Calculated properties

* Li2Al2Si in Fdd2: r2SCAN meta-GGA mean atomic volume 17.4 Å³/atom
* Ba(SeCN)2 in C2/c: r²SCAN, of the electrons alone, at long wavelengths birefringence δ 0.311, refraction index 1.871